Task: estimate the HSE06 hybrid DFT result for a platinum dopant on a silicon site ($\mathrm{Pt_{Si}}$) in beta-Si$_{3}$N$_{4}$ (charge +1, spin 1/2, about Cs symmetry, nucleus: Si with 4 N at 1.72 to 1.75 Å, 2.98 Å from the atom with the most spin, mean of 2 alike) (remark: the isotropic part lacks core polarization).
Answer: principal ²⁹Si hyperfine value (smallest in size) -5.11 MHz, principal ²⁹Si hyperfine value (middle in size) -5.27 MHz and principal ²⁹Si hyperfine value (largest in size) -7.68 MHz

Q: What does HSE06 hybrid DFT give for a complex of a substitutional aluminum atom and a substitutional boron atom ($\mathrm{Al_{Si}}$–$\mathrm{B_{Si}}$) in Si (charge -1, spin 1/2, about C3v symmetry, nucleus: Si with 1 B at 2.04 Å and 3 Si at 2.39 to 2.40 Å, 2.04 Å from the atom with the most spin, mean of 3 alike) (remark: probably depends on the cell's size; rough, as it's sensitive to the k-mesh; the isotropic part lacks core polarization)?
A: The principal ²⁹Si hyperfine value (smallest in size) is 8.76 MHz, the principal ²⁹Si hyperfine value (middle in size) is 13.3 MHz and the principal ²⁹Si hyperfine value (largest in size) is 14.3 MHz.

Q: What does HSE06 hybrid DFT give for a titanium dopant on a silicon site ($\mathrm{Ti_{Si}}$) in 4H-SiC (4H polytype, charge -1, spin 1/2, on the quasi-cubic site of Si, about C1 symmetry, nucleus: Si with 4 C at 1.84 to 1.90 Å, 3.18 Å from the atom with the most spin, the lower in isotropic coupling's size of 2 such) (remark: not fully relaxed; sensitive to the k-mesh; the isotropic part lacks core polarization)?
A: The principal ²⁹Si hyperfine value (smallest in size) is -25.2 MHz, the principal ²⁹Si hyperfine value (middle in size) is -25.5 MHz and the principal ²⁹Si hyperfine value (largest in size) is -28.5 MHz.

Task: estimate the HSE06 hybrid DFT result for Cr on Si's site in α-quartz SiO2 (P3221) (charge -2, spin 2, about C2 symmetry, nucleus: Si with 4 O at 1.55 to 1.65 Å, 3.12 Å from the atom with the most spin, mean of 2 alike) (remark: the isotropic part lacks core polarization).
Answer: principal ²⁹Si hyperfine value (smallest in size) -2.86 MHz, principal ²⁹Si hyperfine value (middle in size) -3.26 MHz and principal ²⁹Si hyperfine value (largest in size) -4.71 MHz